Calculated properties

With B3LYP-D4/C-PCM, we obtain for the second intermediate in the aqueous cleavage of the Si-O bond of SiF3-OAl(OH)2(H2O) (a cluster model of a silicate of Al) by HF2⁻ (3 further explicit waters, etchant at 1 mol/L, associative path; at this point: adduct) a Si–O(leaving group) distance of 1.695 Å.
With B3LYP-D4/C-PCM, we obtain for the 2nd TS of Si-O scission in SiO₂ wet etching (etchant H₃PO₄, water solvent, cluster model Si(OH)₃-OSiH₃) (4 further explicit waters, etchant at 1 mol/L, associative path; at this point: Si-O breaks and H transfer) a Si–O(leaving group) distance of 1.934 Å and a modulus of the imaginary frequency ωi of 518 cm⁻¹.